Calculated properties

When hexagonal TbCuPb (P63mc, hexagonal) is calculated with r²SCAN, the elastic constant (C11) is 150 GPa, the elastic constant (C12) is 60.5 GPa, the elastic constant (C13) is 42.0 GPa, the elastic constant (C33) is 121 GPa and the elastic constant (C44) is 61.6 GPa.